Formula, Symmetry, Functional, Calculated density [g/cm³], E_compound − E_competing phases [meV per atom], Crystal binding energy relative to isolated atoms [eV/atom], Density of states at the Fermi energy [per eV per atom]
Zr4IrBi2, #140, r2SCAN meta-GGA, 9.61, -22, 5.56, 0.41